{"formula": "dehydrated amorphous SiO2 with strained, exposed Si sites and 1.4 free OH/nm²", "case": "surface Si atom (bonded to 4 O, and to N of the adsorbate; 1.5 Å below the adsorbate-free surface's top heavy atom) beside intact adsorbed pyridine, adsorbed at an areal density of 0.69/nm²", "xc": "r²SCAN on r²SCAN+rVV10 geometries", "remark": "one small patch, and a learned potential made the glass; the surface is metastable, as it has a lower form", "Bader atomic charge q(Si) in the electronic ground state [e]": 3.21, "final-state Bader charge of Si, including the core-hole charge [e]": 3.30}
{"formula": "clean Si-Co-Si trilayer-terminated CoSi2(111)", "case": "surface Si atom (bonded to 3 Co and 3 Si, and to Cl of the adsorbate; 0.1 Å below the adsorbate-free surface's top heavy atom) beside reacted SiMeCl3 (split into CH3Cl2Si (on Co and Si) and Cl (on Co and Si)), adsorbed at an areal density of 0.91/nm²", "xc": "r²SCAN on r²SCAN+rVV10 geometries", "remark": "other products may be lower", "Bader atomic charge q(Si) in the electronic ground state [e]": 0.91, "final-state Bader charge of Si, including the core-hole charge [e]": -0.03}
{"formula": "Cl/Si(100)-(2×1) (1 ML, one Cl per dimer atom)", "case": "surface Si atom (bonded to Cl and 2 Si, and to Cl of the adsorbate; 2.0 Å below the adsorbate-free surface's top heavy atom) beside reacted Cl2 (split into 2 × Cl (on Si)), adsorbed at an areal density of 0.85/nm²", "xc": "r²SCAN on r²SCAN+rVV10 geometries", "remark": "other products may be lower", "Bader atomic charge q(Si) in the electronic ground state [e]": 1.23, "final-state Bader charge of Si, including the core-hole charge [e]": 0.33}
{"formula": "beta-Si3N4", "sg": "P63/m", "case": "Pb on Si's site, charge -2", "xc": "DFT (r2SCAN)", "Si Bader charge (one atom, 3.7 Å from the defect center) [e]": 3.07, "Si Bader charge (one atom, 3.9 Å from the defect center) [e]": 3.07}